Computed values

crystal & system & theory & remark & result \\
\hline
amorphous 2:1:1 indium-gallium-zinc oxide & O atom (bonded to 2 In and 2 Zn at 1.90 to 2.25 Å), sample 7, generated by quenching, no defect introduced & HSE06 on r2SCAN geometries & such values missed their lab check; a learned potential made the glass; the sign means little, as η is near 1 & ¹⁷O QCC (C_Q) -1.46 MHz \\
Mo(OH)Cl$_{3}$* + H* → MoCl$_{3}$* + H$_{2}$O* on Mo(110) & - & RPBE//rev-vdW-DF2 & this method puts whole depositions too far uphill & reaction energy at infinite separation of the adsorbed species 1.45 eV \\
C$_{2}$H$_{2}$* → CHC* + H* on the N-terminated ε-TaN(10-11) surface & - & harmonic transition-state theory on optB88-vdW//rev-vdW-DF2 & the same calculation in rev-vdW-DF2 missed its lab check on barriers & log10 k$_{fwd}$ (s⁻¹) at 200 °C 1.2; log10 k$_{fwd}$ (s⁻¹) at 300 °C 3.3; log10 k$_{fwd}$ (s⁻¹) at 400 °C 4.9; log10 k$_{b}$ (s⁻¹ per site, unit coverages) at 300 °C 3.0; reactive sticking coefficient at 300 °C (log10) 0.0 \\
amorphous 1:3:6 indium-gallium-zinc oxide & O atom (bonded to 3 Ga; 3.11 Å from the defect) at an O vacancy (charge +2; the missing O was bonded to 1 Ga and 2 Zn; nearest metals Zn at 1.9 Å, Ga at 2.4 Å, Zn at 2.5 Å, Ga at 2.8 Å and Zn at 3.6 Å) & r²SCAN & such values missed their lab check; a learned potential made the glass & ¹⁷O QCC (C_Q) 5.29 MHz; EFG asymmetry parameter η 0.52 \\
pristine Rh(111) & Ta atom (bonded to 5 Cl, and to 3 Rh of the surface) of intact adsorbed TaCl5, areal coverage of 1.01 per square nanometer & PBEsol ΔSCF on r2SCAN+rVV10 geometries & not checked against measurements; less sure for a transition metal in a compound & work-function-corrected Ta 4f7/2 binding energy shift vs. Ta with 5 bonded Cl neighbours in TaCl$_{5}$ vapour (Φ of the adsorbate-free surface added) -3.92 eV \\
gas-phase dissociative electron attachment e⁻ + HfEtCl → HfEt + Cl⁻ & - & PBE0-D3(BJ)//ωB97X-D3(BJ) & not checked against measurements; the spin-orbit correction may lower a closed shell slightly too much & thermodynamic threshold (T = 0 K) 1.68 eV \\
gaseous Ti(NH2) & name: amidotitanium & binary-encounter-Bethe (BEB) theory on Hartree-Fock orbitals with an ωB97M-V threshold & not checked against measurements; Hartree-Fock's electronic state may differ from DFT's & ⟨σ$_{ion}$ v⟩ for Maxwellian electrons at kT_e = 2 eV 1.7e-15 m³/s; ⟨σ$_{ion}$ v⟩ for Maxwellian electrons at kT_e = 3 eV 6.8e-15 m³/s; ⟨σ$_{ion}$ v⟩ for Maxwellian electrons at kT_e = 5 eV 2.4e-14 m³/s; ⟨σ$_{ion}$ v⟩ for Maxwellian electrons at kT_e = 10 eV 7.9e-14 m³/s \\
In-doped wurtzite GaN with In on 33.3% of cation sites & (0001)-oriented film at -2% biaxial strain, single Ga$_{32}$In$_{16}$N$_{48}$ special quasirandom structure, lowest unconstrained polarization-switching path found for 48 formula units & r2SCAN+rVV10 & not checked against measurements & ferroelectric switching energy barrier 120.2 meV per formula unit \\
amorphous gallium zinc oxide with an atomic Ga:Zn ratio of 2:1 & O atom (neighbours Ga at 1.86 Å (which has 5 O), Zn at 1.90 Å (4 O), Zn at 1.92 Å (3 O); 5.41 Å from the defect) at an O vacancy holding one H (charge 0; as H on metal; the missing O was bonded to 2 Ga and 1 Zn; nearest metals Zn at 1.8 Å, Ga at 1.8 Å, Ga at 2.4 Å, Ga at 3.0 Å and Ga at 3.3 Å) & HSE06 on r2SCAN geometries & not checked against measurements; a learned potential made the glass; this form is never the stable one in HSE06 & one-third of the trace of the ¹⁷O hyperfine tensor -63.6 MHz; ¹⁷O hyperfine coupling A$_{xx}$ (smallest-magnitude principal value) -54.7 MHz; ¹⁷O hyperfine coupling A$_{yy}$ (intermediate-magnitude principal value) -55.1 MHz; largest-magnitude ¹⁷O A-tensor principal component -81.2 MHz \\
cleavage of the MgBr–Br bond in gas-phase MgBr$_{2}$ & - & PBE0-D3(BJ)//ωB97X-D3(BJ) & not checked against measurements & dissociation energy at 0 K 4.00 eV \\
(010)-oriented monoclinic HfO$_{2}$ between two (001)-oriented TiN electrodes with O added at an areal density of 3.7 nm⁻² & C on N's site (in the electrode's outer plane; nearest its centre are C at 0.0 Å, Ti at 2.1 Å and Ti at 2.1 Å) in a stack & PBEsol on r2SCAN geometries & atoms' shifts narrowly missed their lab check; one small model of the interface & N 1s ΔBE due to the defect (initial state, single atom, r = 3.1 Å from the defect centre) -0.05 eV; O 1s ΔBE due to the defect (initial state, single atom, r = 3.1 Å from the defect centre) -0.06 eV \\
hydrolytic scission of the Si–N linkage of Si(NHSiH$_{3}$)$_{3}$-NH$_{2}$, a molecular model of silicon nitride, facilitated by 1,2-diaminoethane in aqueous medium & 3 additional explicit water molecules, 1 M etchant, associative mechanism & LC-ωPBE-D3(BJ)/SMD//B3LYP-D4 & this method missed its lab check & Gibbs free energy of the reactant complex relative to the separated reactants at 25 °C 17.1 kJ mol⁻¹; relative Gibbs energy of TS1 (Si-O bond forming and H transfer, 25 °C, separated reactants taken as zero) 60.0 kJ mol⁻¹; ΔG(INT1, adduct) at 25 °C relative to separated reactants 53.1 kJ mol⁻¹; ΔG of TS2 vs. separated reactants (H transfer, 25 °C) 55.8 kJ mol⁻¹; relative free energy at 25 °C of the adduct formed as the second intermediate, with the sum of the isolated reactants set to zero 14.3 kJ mol⁻¹; G$_{rel}$ of the product complex (25 °C, reference: infinitely separated reactants) -45.8 kJ mol⁻¹ \\
pristine Pt(111) & ordered monolayer of the thiol C12H26S (R-SH → RS* + ½ H2, R = dodecyl), molecular coverage 4.28 nm⁻², 2 per periodic cell & rev-vdW-DF2 & not checked against measurements & monolayer formation energy per molecule from the uncoated substrate and the vapor (negative values favorable) -2.50 eV; area-normalised energy of reaction between the uncoated substrate and the vapour (negative when exothermic) -10.7 eV/nm²; work function of the bare surface 5.99 eV \\
amorphous indium gallium zinc oxide (In:Ga:Zn = 1:3:2 in atomic ratio) with interstitial hydrogen & charge: -1, H–In bond: 1.80 Å, H–Zn bond: 2.19 Å, nearest O to H: 2.56 Å & r²SCAN & a learned potential made the glass; this method's wavenumbers just missed their lab check & highest harmonic wavenumber of H 1408 cm^-1; Bader charge on H -0.39 e \\
the gas-phase dissociative electron attachment e⁻ + WCp2H2 → WCp2H + H⁻ & - & r2SCAN-D4//ωB97X-D3(BJ) & not checked against measurements & thermodynamic threshold (T = 0 K) 2.38 eV \\
O vacancy near the amorphous SiO$_{2}$/amorphous InGaZnO$_{4}$ interface (model 2) & 5.5 Å from interface 2 in a-InGaZnO$_{4}$, coordinated by 3 Ga and 1 In & HSE & one site in one model; this method missed its lab check & Fermi contact coupling of 115In at the atom carrying the most spin, charge state +1 7213.0 MHz \\